HSE06 predicts that interstitial H near the Al$_{2}$O$_{3}$/Ge(001) interface (4.6 Å into the amorphous Al2O3 from interface 1, the upper (001) face of Ge against Al2O3, bonded to 1 O at charge +1, bonded to 2 Al at charge -1) (remark: one site in one model; one charge is only metastable; includes a wider rearrangement of the stack; this method missed its lab check) has a trap energy E$_{T}$ − E$_{V}$ for the +1/-1 transition, referenced to the Ge valence band of 2.00 eV, a trap level depth E$_{c}$ − E$_{t}$ for the +1/-1 transition, relative to E$_{c}$ of germanium of -1.34 eV, a (+1/-1) charge transition level above the VBM of amorphous Al$_{2}$O$_{3}$ of 4.27 eV and a (+1/-1) charge transition level below the CBM of amorphous Al$_{2}$O$_{3}$ of 1.17 eV.
harmonic transition-state theory on RPBE//rev-vdW-DF2 predicts that the reaction SiHCl$_{3}$* → SiHCl$_{2}$* + Cl* on Si-terminated IrSi(011) (axes b < a < c) precovered with 5.1 F per nm² (simulation cell of 1.57 nm² in the surface plane) (remark: the saddle has no imaginary mode on a rigid slab; the saddle is mainly another motion than the bond's breaking) has a common logarithm of the rate constant of the back reaction in s⁻¹ per site, at 300 °C and unit coverages of 0.7 and a log10 of the unblocked reaction probability per gas-surface encounter at 300 °C (no blocking by the layer) of -23.4.
HSE06 gives an extra oxygen atom in an interstitial position near the boundary between HfO$_{2}$/SiO$_{2}$ and the (001) face of Si$_{0.5}$Ge$_{0.5}$ strained to match silicon (interface 1 (upper Si$_{0.5}$Ge$_{0.5}$(001) against SiO$_{2}$) + 0.8 Å into a-SiO$_{2}$, 2 Si bonds at charge 0, 2 Si bonds at charge -2) (remark: one site in one model; includes a wider rearrangement of the stack; its rebonding leaves an atom further out short of a bond; not converged with the cell's size; its depth differs with its charge; this method missed its lab check) an E$_{t}$ − E$_{v}$ (-1/-2), Si$_{0.5}$Ge$_{0.5}$ of 0.74 eV, a (-1/-2) charge transition level below the CBM of Si$_{0.5}$Ge$_{0.5}$ of 0.00 eV, a (-1/-2) charge transition level above the VBM of amorphous SiO$_{2}$ of 5.17 eV, a (-1/-2) charge transition level below the CBM of amorphous SiO$_{2}$ of 2.30 eV, a (-1/-2) charge transition level above the VBM of amorphous HfO$_{2}$ of 4.45 eV and a (-1/-2) charge transition level below the CBM of amorphous HfO$_{2}$ of 1.11 eV.
harmonic transition-state theory on r2SCAN+rVV10//rev-vdW-DF2 gives the elementary step Hf(NH$_{2}$)I* → Hf(NH$_{2}$)* + I* at the Hf/N-terminated (100) surface of HfN (remark: the same calculation in rev-vdW-DF2 missed its lab check on barriers; close to its periodic image, so may depend on the cell's size; no saddle was found on the path) a log10 of the forward rate coefficient in s⁻¹ at 200 °C of 4.9, a log10 of the forward rate coefficient in s⁻¹ at 300 °C of 6.4, a log10 of the forward rate coefficient in s⁻¹ at 400 °C of 7.5 and a common logarithm of the rate constant of the back reaction in s⁻¹ per site, at 300 °C and unit coverages of 12.9.
PBEsol on HSE06 geometries predicts that the W$_{\mathrm{Hf}}$-V$_{\mathrm{O}}$ complex in monoclinic hafnium oxide (charge +2, spin 1, on the O site with 3 Hf at a mean 2.08 Å, about C1 symmetry, nucleus: Hf with 7 O at 2.04 to 2.35 Å, 3.48 Å from the atom with the most spin) (remark: hardly checked against measurements for such a metal; the isotropic part lacks core polarization) has an A$_{iso}$(¹⁷⁷Hf) of 14.9 MHz and a ¹⁷⁷Hf anisotropic hyperfine parameter b (A∥ = a + 2b) of 0.64 MHz.
r2SCAN+rVV10 predicts that the removal of one surface atom as Ga(g) on GaAs (110) surface, bare before adsorption, with 4.4 × 10¹⁴ O atoms/cm² adsorbed (lateral cell area of 1.35 nm²) (remark: not checked against measurements; a rebuilt layer, which a real surface needn't reach; an upper bound) has a ΔE$_{rem}$ (minimum over sites found, any ligands supplied by the surface) of 5.51 eV.
r2SCAN gives the S-substituted N dangling bond (three Ga back-bonds) near the SiO$_{2}$/polar Al$_{0.25}$Ga$_{0.75}$N interface (SiO$_{2}$/Al$_{0.25}$Ga$_{0.75}$N interface 2, nitrogen-polar (000$\bar{1}$) orientation of the Al$_{0.25}$Ga$_{0.75}$N, 1.1 Å into the Al$_{0.25}$Ga$_{0.75}$N) (remark: one site in one model; not checked against measurements) a passivation reaction energy (negative if exothermic) exchanging atoms with orthorhombic S8 and N2 molecules (Fermi level at mid-gap of Al0.25Ga0.75N) of -1.33 eV.
r2SCAN gives ZnO (space group P63mc) (wurtzite structure, under a constant hydrostatic tension of 2 GPa, in tension along [0001], other stresses relaxed, stress and strain counted from the hydrostatic state) a volume change at 1% tensile strain of 0.4 %, a volume change at 2.5% tensile strain of 1.0 %, a volume change at 5% tensile strain of 1.9 %, a volume change at 7.5% tensile strain of 2.9 %, a volume change at 10% tensile strain of 4.0 % and a volume change at 12.5% tensile strain of 5.6 %.
r2SCAN gives a Zn atom (bonded to 3 O; to 4 O without the defect; 2.70 Å from the defect) at an O vacancy with one H 2.0 Å away (charge -1; as H on metal; the missing O was bonded to 2 Ga and 2 Zn; the metals nearest to the vacant site are Ga at 1.5 Å, Zn at 1.6 Å, Ga at 2.0 Å, Zn at 2.7 Å and Zn at 2.8 Å) in amorphous Ga-Zn oxide (Ga:Zn = 2:1) (remark: not checked against measurements; a learned potential made the glass; metals trap two of the electrons; without the cell's charged background, about 0.2 eV higher per unit of positive charge; with the core hole its sign may differ) an initial-state Zn 1s core-level shift (CLS) from the mean Zn binding energy in the defect-free film of 0.40 eV and a ΔE$_{B}$(Zn 1s, initial state) with respect to the same site in the defect-free cell of 0.45 eV.
PBEsol on r2SCAN geometries predicts that Pd$_{\mathrm{Ti}}$ in AlN$_{2}$Ti (space group I4$_{1}$/amd) (ordered alloy) (remark: not checked against measurements) has a solution energy of Pd relative to bulk Pd and bulk Ti of 6.13 eV.
r2SCAN ΔSCF gives an N atom (bonded to 5 Ti at 2.05 to 2.16 Å and 1 La at 2.42 Å; bonded to the added La; 1.1 Å into the electrode from the electrode's outer plane that the polarization points towards) at La on Ti's site (0.3 Å outside the electrode's outer plane that the polarization points towards) in a stack of orthorhombic Hf0.5Zr0.5O2 between TiN(111) electrodes with 5.6 more O per nm² (remark: atoms' shifts narrowly missed their lab check; one small model of the interface; the oxide has a head-to-head domain wall) a N 1s BE (vs. E$_{F}$, calibrated to one measured line) of 397.13 eV and an E$_{B}$(N 1s) − mean E$_{B}$(N 1s, defect-free electrode interior) of 0.15 eV.
LAK on r2SCAN geometries gives an O atom (bonded to 2 In and 1 Ga; 2.88 Å from the defect) at interstitial H (charge -1; as H on metal; nearest metals In at 1.9 Å, In at 2.0 Å, In at 2.3 Å, Ga at 3.2 Å and In at 3.3 Å) in amorphous In-Ga oxide (In:Ga = 2:1) (remark: such values missed their lab check; a learned potential made the glass; usually not the lowest form at this charge) a nuclear quadrupole coupling constant C_Q of ¹⁷O of 5.89 MHz.
detailed balance with unit sticking on optB88-vdW//rev-vdW-DF2 gives Al(CH3CH(CH2)CH3)2(Me-amd) adsorbed on Al/Cu-terminated θ-CuAl2(101) (Me-amd: N,N'-dimethylacetamidinate) (remark: the same calculation in rev-vdW-DF2 missed its lab check on binding energies) a log10 of the desorption rate constant in s⁻¹ at 200 °C of 2.3, a log10 of the desorption rate constant in s⁻¹ at 300 °C of 5.4 and a log10 of the desorption rate constant in s⁻¹ at 400 °C of 7.5.
RPBE on r2SCAN geometries gives gold diffusing by the vacancy mechanism in iridium oxide (space group P4$_{2}$/mnm) (replacing iridium, with an iridium-site vacancy as its partner) (remark: the same calculation in r2SCAN missed its lab check; a structure wasn't relaxed in its final electronic state) an activation energy of diffusion at a fixed vacancy concentration of 3.78 eV.
DD-RSH-CAM gives Nb on B's site in cubic BAs (space group F-43m) a d$_{min}$(Nb–B), q = +1 of 2.16 Å, an off-center distance of the Nb dopant, charge state +1 of 2.00 Å, a d$_{min}$(Nb–B), q = 0 of 2.12 Å, an off-center distance of the Nb dopant, charge state 0 of 2.04 Å, a d$_{min}$(Nb–B), q = -1 of 2.12 Å and an off-center distance of the Nb dopant, charge state -1 of 2.03 Å.
PBEsol predicts that the surface step with line direction [1$\bar{1}$2] on the (110) plane of iridium (space group Fm$\bar{3}$m) (mean for Ir atoms coordinated by 7 atoms within 3.25 Å, non-reconstructed (11 9 $\bar{1}$) vicinal with single-height steps separating terraces of width 11.1 Å) has an outward relaxation perpendicular to the vicinal surface relative to the bulk-terminated position of -0.15 Å, an average relative bond-length change Δd/d$_{bulk}$ of -2.6 % and a centre of the occupied d band (ε$_{d}$ − E$_{F}$) of -2.98 eV.
B2GP-PLYP-D3(BJ)//ωB97X-D3(BJ) predicts that the gas-phase dissociation MnEt(CO)5 → MnEt(CO)4 + CO (remark: not checked against measurements) has a BDE at 0 K of 1.07 eV.
LAK on r2SCAN+rVV10 geometries predicts that 2H-MoTe$_{2}$:Nb (P63/mmc, [Nb] = 2.6×10²⁰ cm⁻³, 2% of Mo sites) (layered bulk crystal, periodic neutral dopants, pristine r2SCAN+rVV10 cell, no SOC) (remark: not checked against measurements) has an E$_{VBM}$ − E$_{F}$ (pristine host, rigid bands, equal hole concentration) of 0.081 eV and a rigid-band density of states at the Fermi level of the undoped host at the same hole concentration of 5.9e+21 per eV per cm³.
transition-state theory on r2SCAN+rVV10 with PBEsol's prefactor predicts that an Al adatom on W(211) (remark: this method missed its lab check on barriers; the program warned about an electronic state; the slab's magnetism may be an artefact) has a hopping rate per path in the easiest direction at 25 °C of 24000 s⁻¹, a hopping rate per path in the easiest direction at 100 °C of 1.1e+06 s⁻¹, a hopping rate per path in the easiest direction at 250 °C of 8.6e+07 s⁻¹ and a hopping rate per path in the easiest direction at 400 °C of 9.7e+08 s⁻¹.
PBEsol gives the band of the scissor of CH2 bonded to C and two Mo (one mode per cell) at the reacting site after the step Et* → CH2=CH2* + H* (earlier: Et is adsorbed alone) on clean (110) surface of molybdenum (lateral cell size 1.1 nm²) (remark: such values missed their lab check in r2SCAN+rVV10; the product may have lower forms) a harmonic wavenumber of 1336 cm⁻¹.
optB86b-vdW on r2SCAN geometries gives indium diffusing by the vacancy mechanism in N$_{3}$Nb$_{4}$ (space group I4/mmm) (substitutional on the Nb site, paired with a Nb vacancy, chemical potentials limited by the elemental phases or spontaneous vacancy formation, competing compounds neglected) (remark: the same calculation in r2SCAN missed its lab check; diffusion in real samples may be far faster) a Q with thermal equilibrium vacancies (Nb-rich limit) of 5.19 eV and a Q with thermal equilibrium vacancies (N-rich limit) of 3.17 eV.
optB86b-vdW on r2SCAN geometries predicts that W on Ni's site in Ni2Si (space group Pnma) (the lowest of the inequivalent sites, rich limits set by the pure elements or spontaneous vacancies, ignoring other compounds) (remark: not checked against measurements) has a heat of solution of bulk tungsten at the Ni-rich limit of 1.45 eV and a heat of solution of bulk tungsten at the Si-rich limit of 0.64 eV.
r2SCAN+rVV10 predicts that the RhAl(110)/w-ZnO(0001)/RhAl(110) heterostructure under short-circuit boundary conditions (8 cation planes thick, CsCl-type RhAl strained to fit the film, abrupt single-domain model, at the interface that the polarization points away from) (remark: not checked against measurements; the electrode is strained by up to 6.0%) has an interlayer spacing between the last cation layer of the film and the first electrode layer of 2.72 Å, a rumpling of the electrode's first atomic plane of 1.00 Å, a Bader charge per unit area of the electrode half nearer the interface of 5.31 e/nm², a mean Bader charge on the outermost oxygen atoms of the film of -1.38 e and a maximum vertical offset Δz of the film's O from its outermost cations (positive toward the electrode) of 0.72 Å.
PBEsol on HSE06 geometries gives the Ti$_{\mathrm{Si}}$-O$_{\mathrm{i}}$ complex in 4H-silicon carbide (4H polytype, charge -1, spin 1/2, on the quasi-cubic site of Si, about Cs symmetry, nucleus: Si with 4 C at 1.87 to 1.89 Å, 5.21 Å from the atom with the most spin) (remark: this charge is never the stable one; sensitive to the k-mesh) a ∫(ρ↑ − ρ↓) dV over the atom's Voronoi cell of 0.008 electrons.